{"formula": "LiAlCl2Br2", "sg": "Cm", "xc": "PBE+D3(BJ)", "density [g/cm³]": 3.231, "mean distance to the nearest neighbour [Å]": 2.410, "lattice constant b [Å]": 3.599, "lattice constant c [Å]": 6.316, "β of the conventional cell [°]": 101.1, "mean distance from the Li site to its 5 nearest neighbours [Å]": 2.572}
{"formula": "orthorhombic Co1 Fe1 Ni1 Pt1", "sg": "Pmmm", "case": "ε_biax = +1.6% in the (001) plane", "xc": "GGA-PBE", "volume [Å³/atom]": 12.6}
{"formula": "tetragonal ordered Ge0.5Si0.5C", "sg": "P-4m2", "case": "biaxially strained by -2.25% in the (001) plane, cell otherwise fixed", "xc": "GFN1-xTB (tight binding)", "hole mass (harmonic mean over directions) [m_e]": 0.679, "energy relative to the unstrained cell [meV/atom]": 16.80, "mean in-plane stress, positive in tension [GPa]": -10.62}
{"formula": "trigonal Co6 In2 Mn3 Sb1", "sg": "P-3m1", "xc": "GGA-PBE", "formation energy [eV/atom]": 0.00}